orthorhombic InBSb2 (Pmm2) | PBEsol | lowest zone-center optical phonon frequency (negative if imaginary) -183.8 cm-1